Calculations on Vac_Mg[0] in Mg₂BaP₂ (I4/mmm, No. 139) (45-atom host supercell) with AM05 yield a computed largest gap near EF of 0.747 eV and a computed gap between the highest occupied and lowest unoccupied levels of 0.000 eV.